Calculated properties

Tc3Th8Te4S [No. 166] was studied in r2SCAN+rVV10, where its first-neighbor distance r(Th–Tc) equals 2.82 angstrom, its first-neighbor distance r(Th–S) equals 2.98 angstrom and its first-neighbor distance r(Th–Te) equals 3.22 angstrom.
Within r2SCAN+rVV10, ScSbSe3 [P21/m] is found to have a first-neighbor distance r(Sb–Se) of 2.64 angstrom and a first-neighbor distance r(Sc–Se) of 2.70 angstrom.
Sc3AsSe2 [No. 71] was studied in DFT-r2SCAN, where its first-neighbor distance r(Sc–As) equals 2.66 angstrom and its first-neighbor distance r(Sc–Se) equals 2.73 angstrom.
Sr(SeH)I [P63mc] was studied in r2SCAN+rVV10, where its first-neighbor distance r(H–Se) equals 1.46 angstrom, its first-neighbor distance r(Sr–Se) equals 3.05 angstrom and its first-neighbor distance r(H–I) equals 3.22 angstrom.